Computed values

Formula & Case & Method & Remark & Result \\
\hline
amorphous SiO₂ surface with a free OH density of 1.4 nm⁻² & one impact of a neutral 5 eV H atom, incident along the normal, aimed at a point 0.1 Å from the highest Si atom, on a line that passes 1.28 Å from O at the top and 1.96 Å from H 0.1 Å above the top, slab at 0 K & r2SCAN molecular dynamics & one trajectory, not a mean; a learned potential made the glass & depth of the lowest point of the H trajectory below the topmost target atom (negative above it) -0.14 Å; minimum projectile–H separation during the impact 2.03 Å; minimum projectile–O separation during the impact 1.41 Å; minimum projectile–Si separation during the impact 1.13 Å; largest kinetic energy acquired by a recoiling O atom of the target 0.21 eV; largest kinetic energy acquired by a recoiling Si atom of the target 0.22 eV \\
bare Mo(110) & one impact of a neutral 5 eV H atom, incident along the normal, on a line that passes 0.87 Å from Mo at the top and 0.84 Å from Mo 2.1 Å below the top, slab at 0 K & r2SCAN molecular dynamics & one trajectory, not a mean; leaves out the loss to the electrons, which may be larger & depth of the lowest point of the H trajectory below the topmost target atom (negative above it) -0.25 Å; minimum projectile–Mo separation during the impact 1.22 Å \\
bare Cu(111) surface & one impact of a neutral 25 eV H atom, launched straight down at a 0 K slab, toward a spot 0.1 Å from the highest Cu atom, on a line 0.10 Å from a top Cu and 1.36 Å from another Cu 2.1 Å below the top & r2SCAN molecular dynamics & the pseudopotentials make the closest collision's repulsion too high; one trajectory, not a mean; leaves out the loss to the electrons, which may be larger & depth of the lowest point of the H trajectory below the topmost target atom (negative above it) -0.66 Å; minimum projectile–Cu separation during the impact 0.68 Å; largest kinetic energy acquired by a recoiling Cu atom of the target 1.52 eV \\